First-principles data

| compound | method | remark | clamped-ion relative permittivity | static dielectric constant ε0 |
|---|---|---|---|---|
| amorphous 51SnO2–29GeO2–20WO3 (mol%) | r2SCAN+rVV10 | a learned potential made the glass | 3.67 | 11.9 |